compound & symmetry & system & functional & remark & result \\
\hline
reaction Hf(CH3O)(MeCp)2(CH3)(NH3)* → Hf(CH3O)(MeCp)2(CH3)* + NH3* on Hf/N-terminated HfN(100) & - & - & harmonic transition-state theory on RPBE//rev-vdW-DF2 & the barrier may be far too high, as the path may not begin at the reactant's lowest pose; only an estimate, as no saddle converged & log10(k_1/s⁻¹), forward step, T = 200 °C 6.6; log10(k_1/s⁻¹), forward step, T = 300 °C 7.8; log10(k_1/s⁻¹), forward step, T = 400 °C 8.7; lg(k_rev/s⁻¹) at 300 °C, site-normalised, unit coverages 0.2 \\
dissociation of adsorbed SiHBr3 into SiBr3* and H* on Si-terminated Mo5Si3(110) & - & - & rev-vdW-DF2 & this method missed its lab check; the saddle is mainly another motion than the bond's breaking & activation energy from the adsorbed reactant 0.07 eV; transition-state energy referenced to the vapor-phase reactant -0.45 eV \\
surface dissociation of AlH(dmap)* into AlH* and dmap* on Al-terminated Ni2Al3(10-11) & - & dmap: 1-dimethylamino-2-propoxide & r2SCAN+rVV10//rev-vdW-DF2 & the same calculation in rev-vdW-DF2 missed its lab check; DFT didn't follow the whole path & activation energy from the adsorbed reactant 1.25 eV \\
Al7GaN8 & Cm & platinum interstitial defect (Pt(i)), chemically ordered alloy, elemental reservoirs (Δμ_i = 0 for all species) & HSE06 hybrid DFT & a lower state may be missing; not converged with the cell's size; a hybrid suits this metal reservoir poorly; not checked against measurements & midgap formation energy 7.34 eV; stable charge state q at midgap E_F 0.00 e; energy of formation for net charge 0 with the electron chemical potential at the VBM 7.34 eV \\
hydroxylated wurtzite ZnO(0001), with 5.6 bridging OH per nm² & - & O atom (in C5H13InNO; bonded to H and In, and to Zn of the surface; accepting an H bond from O) of the adsorbed product of the step O-InMe(dmp)* + H2O → O-In(OH)(dmp)* + CH4 (earlier: InMe2(dmp) binds at O-H and loses Me as CH4; dmp = 3-dimethylaminopropyl), coverage 0.92 per nm² & HSE06 ΔSCF on r2SCAN+rVV10 geometries & not checked against measurements; the slab has an unscreened polarization field; the product may have lower forms & O 1s binding energy shift relative to O bonded to 2 H in gas-phase H2O -5.93 eV \\
substitutional Cl (for Co) at the B20-CoSi/bcc-Ta (001)/(110) coincidence interface & - & 1 solute per 1.15 nm², 6:15 surface unit cell match, twist angle 1°, Ta strain 2.7% and -3.2% & r2SCAN meta-GGA & this method missed its lab check; an idealized interface, with no sites tried inside the Ta; r2SCAN probably overstates its magnetism; the host has moments that may be an artifact; the interface was relaxed in a higher electronic state; the conductor would break within itself first & Rice-Wang strengthening energy per solute atom (positive = strengthening, negative = embrittling), solute remaining on the CoSi surface -3.53 eV; change in work of separation per unit area, solute on the CoSi fracture surface -0.49 J/m² \\
free-standing (101) slab of tetragonal (P42/nmc) HfO2 with 6 cation layers & - & indexed on a 3.6 × 3.6 × 5.2 Å cell, with 2 H2O taken up on each face, doped with 2 N for O and 1 O vacancy per 45 Å² cell, dopants in the outermost cation layer at the face with the lower vacuum level before doping & r2SCAN+rVV10 & this method missed its lab check; the doped film is only metastable & dopant E_seg vs. mid-film position (favorable if negative) -1.062 eV per N \\
InMe3 adsorbed on fluorinated monoclinic ZrO2(001), with 7.5 bridging F per nm² & - & coverage 0.93 × 10¹⁴ cm⁻², molecular state & rev-vdW-DF2//r2SCAN+rVV10 & not checked against measurements & ΔE_ads (negative means binding) -0.80 eV \\
clean Si(100)-p(2×2) with buckled dimers & - & Mo atom (bonded to 2 O and 2 Cl) of intact adsorbed MoO2Cl2, areal coverage of 0.85 per square nanometer & HSE06 ΔSCF on r2SCAN+rVV10 geometries & its lab check passed, but had no case like this; its calibration, in a metal, may not carry over; at best metastable, as a reacted form is lower; less sure, as electrons probably drifted into a level that the hole pulls down; about the mean of a spin-split line; less sure for a transition metal in a compound & Mo 3d5/2 core ionization energy (relative to the vacuum level of the surface with no adsorbate, calibrated using one experimental peak) 235.00 eV \\
one adsorbed Pd atom on the bare (110) surface of GaAs & - & - & HSE06+D3(BJ)//r2SCAN+rVV10 & the same calculation in r2SCAN+rVV10 missed its lab check on metal adatoms; it lies within the top layers, so is no ordinary adatom & adatom adsorption energy E_ads (gas-phase atom as zero, negative if bound) -3.502 eV \\
NbB2 & P6/mmm & Mn(i) migration & r2SCAN meta-GGA & - & net Bader charge of the Mn atom in the transition state -0.03 e; local magnetic moment on Mn in the transition state 0 μB; saddle-point relaxation volume 17.1 Å^3; closest Mn-Nb contact in the saddle-point configuration 1.93 Å; closest Mn-B contact in the saddle-point configuration 2.00 Å \\
the reaction Co(Me-amd)2* → Co(Me-amd)* + Me-amd* on Co/Si-terminated CoSi(100) precovered with 2.6 N(CH3)2 per nm² & - & 1.56 nm² cell, Me-amd: N,N'-dimethylacetamidinate & rev-vdW-DF2 & a lower path may have been missed; DFT didn't follow the whole path & Co-N bond length in the transition state (breaking bond) 1.98 Å; magnitude of the TS imaginary frequency with the slab atoms held fixed 100 cm^-1; Bader charge on the adsorbate in the transition state (net) -0.58 e; ΔE_ZPE‡ for the forward reaction -0.08 eV \\